transition-state theory on r²SCAN+rVV10 (no better than guessing on published processes) gives the initial uptake of MoCl5 after the inhibitor butyl(dimethylamino)dimethylsilane (100 Pa; a layer with a one-molecule gap in each cell wherever it stays) on bare W(110) vs. amorphous Si3N4 (4.3 nm⁻² NH2, 4.3 nm⁻² NH) (P_prec = 10 Pa) (remark: this method missed its lab check on sticking probabilities; first steps on ideal surfaces, not a film's selectivity; one patch of a glass that a learned potential made; the slab has a lower form; this approach missed its lab check on selectivity; uptake on Si3N4 may be too high; uptake on W(110) is rough) a log10 of the W(110)/Si3N4 uptake rate ratio at 250 °C of 0.0, a log10 of the W(110)/Si3N4 uptake rate ratio at 400 °C of 0.1 and a log10 of the W(110)/Si3N4 uptake rate ratio at 550 °C of 0.5.